First-principles data

PdAs2O6 in Pmna, #53 / DFT-r2SCAN / average atomic basin volume of palladium from Bader analysis 20.8 Å³ / average atomic basin volume of arsenic from Bader analysis 8.2 Å³ / average atomic basin volume of oxygen from Bader analysis 16.1 Å³